Computed values

Task: estimate the DFT (r2SCAN) result for beta-ZnP2 in P21/c.
Answer: density 3.59 g cm⁻³, E_hull (compound itself excluded from the hull) -121 meV per atom and crystal binding energy relative to isolated atoms 3.08 eV/atom
In experiments on it, the density is 3.55 g/cm³ (β, monoclinic).

Task: estimate the DFT (r2SCAN) result for Mg2Ta2Mo3Si2N10 in R3m.
Answer: density 7.61 g cm⁻³, E_hull (compound itself excluded from the hull) 63 meV per atom, crystal binding energy relative to isolated atoms 6.00 eV/atom and electronic DOS g(E_F) 0.06 per eV per atom

Task: estimate the DFT (r2SCAN) result for Rh2Mo3O12 in R-3, #148.
Answer: density 3.98 g cm⁻³, E_hull (compound itself excluded from the hull) 12 meV per atom and crystal binding energy relative to isolated atoms 5.36 eV/atom

Q: What does r2SCAN+rVV10 give for NdSI (neodymium sulfoiodide) in Pca21, #29?
A: The density is 5.52 g cm⁻³ and the E_hull (compound itself excluded from the hull) is 7 meV per atom.
Experiment gives NdSI (rhombohedral, R-3m) a density of 5.01 g/cm³ (X-ray density).